## monoclinic KSbS2 (C2/c, no. 15), (001) surface, 11.9 Å thick film
HSE06@PBE results
electron affinity (EA): 3.08 eV

## rhombohedral ZrHfSe4 (R-3m, no. 166), (11-20) surface, 5.0 Å thick film
DFT (PBE) results
density of states N(E) averaged over approximately EF ± 0.2 eV: 0.147 states/eV per atom

## rhombohedral In5PAs4 (R3m, no. 160), (11-20) surface, 6.4 Å thick film
DFT (r2SCAN) results
electron affinity (EA): 4.41 eV

## tetragonal Ag2IBr (P4/nmm, no. 129)
DFT (PBE) results
lattice parameter along the a axis: 4.278 Å
cell length c: 11.87 Å
density: 6.458 g/cm³
average nearest-neighbor distance ⟨dNN⟩: 2.878 Å
shortest interatomic contact: 2.805 Å

## trigonal Al10MoW (P312, no. 149)
DFT (PBEsol) results
heat of formation: -0.20 eV per atom

## rhombohedral Al7AsSb6 (R3m, no. 160), point defect Zn_{Al} (site 1 of 7), 3.57% Zn substitution
DFT (LDA) results
calculated widest DOS gap near the Fermi level EF: 0.481 eV
calculated HOMO-LUMO gap: 0.000 eV

## orthorhombic Ag2GeS3 (Cmc21, no. 36), (100) surface, 5.8 Å thick film
DFT (PBEsol) results
electron affinity (EA): 4.19 eV

## monoclinic Sn4Se5S3 (Cm, no. 8), freestanding sheet, 1-layer
PBE+D3(BJ) results
hole effective mass mh* harmonically averaged over directions: 0.401 mₑ